Mo3CoNi2Si3 (Imm2), (100) surface, 5.5 Å film by HSE12 (remark: doubtful: it includes the strain energy of another functional's geometry) → specific surface energy 2.11 J/m^2